Simulation summary

We ran PBE on a (001)-oriented surface of δ-HfN (13.6 Å thick film) and found that its avg. NN distance rNN is 2.223 Å, its distance between the top and bottom atomic planes of the slab is 11.54 Å and its minimum atomic pair distance r_min is 2.130 Å.
When arsenic replacing germanium in GeSi4C [#156] (on 1 of 4 sublattice sites) is calculated with GFN1-xTB (tight binding), the DOS within ~0.4 eV of EF is 0.207 states/eV per atom.
We ran HSE06 on NbBiLi2O6 [#146] and found that its theoretical energy band gap is 2.85 eV.
We ran MACE-MPA-0 (machine-learned potential) on InAlGaLi3O6 [#8] and found that its cell volume per atom is 9.7 Å^3/atom.
We ran r²SCAN on zinc replacing lithium in Li2RbH3 [#164] (on 1 of 8 sublattice sites) and found that its substitution energy is 2.07 eV.
We ran PBE on a (11-20)-oriented surface of α-Bi (9.2 Å thick film) and found that its work function φ is 4.03 eV. Measurements on Bi (rhombohedral, R-3m) find a work function of 4.4 eV (photoelectric).
We ran GFN1-xTB (tight binding) on CuAg3I4 [P-43m] and found that its hole effective mass mh* harmonically averaged over directions is 0.709 m_0, its Hill-averaged shear modulus GH is 10.81 GPa, its Young's modulus E in the Hill approximation is 30.03 GPa, its maximum zone-centre phonon frequency ω_max of the modelled cell is 172.4 cm⁻¹ and its enthalpy of mixing ΔH_mix from the F-43m end members CuI and AgI is -8.194 meV/atom.
We ran SevenNet-l3i5 (machine-learned potential) on a neutral Pd-on-Ga antisite in LaPd2Ga3 [P6/mmm] (36-atom cell, from the pure elements) and found that its formation energy E_f is -0.26 eV.
When a (110)-oriented surface of ZnPtY2 [#123] (10.1 Å thick film) is calculated with PBE, the avg. NN distance rNN is 2.921 Å, the distance between the top and bottom atomic planes of the slab is 7.555 Å and the minimum atomic pair distance r_min is 2.851 Å.
When the (11-20) surface of Cu2GaInO4 [P-3m1] (7.8 Å film) is calculated with PBEsol, the avg. NN distance rNN is 1.883 Å, the distance between the top and bottom atomic planes of the slab is 6.614 Å and the minimum atomic pair distance r_min is 1.815 Å.
We ran RPBE on Sr2HfNbO6 [P21/c] and found that its theoretical energy band gap is 0.00 eV.
When a thin film exposing the (001) face of HfSi (approximately 8 Å thick, with Pd on the outermost Hf sites) is calculated with PBE, the avg. NN distance rNN is 2.515 Å, the thickness d from the bottommost to the topmost atom is 6.846 Å and the first-neighbor distance from a substitutional site to the film's host atoms is 2.390 Å.